Computed values

Formula; Space group; System; Method; Remark; Most stable charge state (at the core, Fermi level at mid-gap) [e]; Most stable charge state (in the bulk, Fermi level at mid-gap) [e]
silicon carbide (SiC); #216; S_C substitutional defect at a 90° Shockley partial with Si core, Burgers vector 1/6⟨112⟩, line along ⟨110⟩, glide plane (111), core structure: glide set, with the double-period reconstruction, one defect per 12.3 Å of line; HSE06 on r2SCAN geometries; not checked against measurements; 2; 2